Computed values

Q: What does r2SCAN+U give for monoclinic LuNiF6 [C2/m]?
A: The field gradient Vzz (Lu) is 16.2 ×10²¹ V/m², the field gradient's asymmetry (Lu) is 0.11, the quadrupole coupling size (Lu) is 1364 MHz, the highest NQR line (Lu) is 292 MHz, the field gradient Vzz (Ni) is 16.4 ×10²¹ V/m² and the field gradient's asymmetry (Ni) is 0.04.

Q: What does r2SCAN give for monoclinic Ti8Bi2Te [C2/m] (remark: metallic, and in good metals electrons carry most of the heat)?
A: The bulk over shear modulus is 2.02, the longitudinal sound speed is 4.75 km/s, the transverse sound speed is 2.60 km/s, the mean sound speed is 2.89 km/s, the Debye temperature is 324 K and the minimum lattice thermal conductivity is 0.78 W/(m K).

Q: What does r2SCAN+rVV10 give for SrAg2GeTe4 [I222]?
A: The mean Bader basin volume (Ag) is 23.1 Å³, the mean Bader basin volume (Sr) is 21.3 Å³, the mean Bader basin volume (Ge) is 19.1 Å³ and the mean Bader basin volume (Te) is 39.3 Å³.

Task: estimate the r2SCAN shifted to the HSE06 gap result for tetragonal LiBSe2 [I-42d].
Answer: refractive index at long wavelengths 2.42, electronic permittivity 5.87, refractive index at 589 nm 2.53, birefringence at long wavelengths 0.026, birefringence at 589 nm 0.023 and Abbe number 18

Q: What does r2SCAN give for monoclinic La3CuGa [P21/m]?
A: The field gradient Vzz (Cu) is 0.71 ×10²¹ V/m², the field gradient's asymmetry (Cu) is 0.85, the quadrupole coupling size (Cu) is 3.76 MHz, the highest NQR line (Cu) is 2.09 MHz, the field gradient Vzz (Ga) is -1.44 ×10²¹ V/m² and the field gradient's asymmetry (Ga) is 0.62.

Q: What does r2SCAN give for orthorhombic Sr2CuSn3 [Fmmm]?
A: The states at the Fermi level is 0.20 per eV per atom.

Q: What does r2SCAN give for orthorhombic Mg2HfPd2 [Cmmm]?
A: The electrons per atom (filled shells, Hf 5d) is 3.0, the band centre from the Fermi level (filled shells, Hf 5d) is -3.11 eV, the electrons per atom (filled shells, Pd 4d) is 9.3 and the band centre from the Fermi level (filled shells, Pd 4d) is -3.84 eV.

Task: estimate the r2SCAN result for rhombohedral Eu6AsO12 [R-3].
Answer: resistivity times mean free path along worst axis 89.7 ×10⁻¹⁶ Ω m² and spin polarisation of current 100 %

Task: estimate the r2SCAN result for orthorhombic TiTa14Ru [Cmmm].
Answer: resistivity times mean free path along worst axis 10.5 ×10⁻¹⁶ Ω m² and spin polarisation of current 2 %

Task: estimate the r2SCAN result for Sr2PdPt4In3 [P-4m2].
Answer: elastic constant (C11) 113 GPa, elastic constant (C12) 74.8 GPa, elastic constant (C13) 89.6 GPa, elastic constant (C33) 145 GPa, elastic constant (C44) 24.9 GPa and elastic constant (C66) 34.2 GPa

Q: What does r2SCAN give for ScHfIr [Pnma]?
A: The volume is 20 Å³/atom.

Q: What does r2SCAN + SOC give for LaZn3As3 [P63/m]?
A: The valence spin splitting is 0.00 meV, the valence spin splitting coefficient α is 0.00 eV Å, the conduction spin splitting is 0.00 meV and the conduction spin splitting coefficient α is 0.00 eV Å.